Computed values

According to r²SCAN+rVV10, PbGeTe2 in #160 has a cell volume per atom of 30.4 Å³ per atom.

According to r²SCAN+rVV10, SnAs2 in #55 (temperature: 300) has a lattice thermal conductivity along the c axis at 300 K (BTE, r2SCAN) of 16.68 W/(m K).

According to r²SCAN+rVV10, Lu2CdS4 in #227 has a ρ of 5.87 g/cm3, a formation energy with respect to competing phases of -24 meV atom⁻¹ and an atomization energy per atom of 5.18 eV per atom. When it is measured, the density is 5.91 g/cm³ (spinel, calculated from lattice parameters).

According to r2SCAN, the (11-20) surface of ordered Nb3Sn0.25Ge0.75 in #167 has a γ_surf of 2.02 J m-2.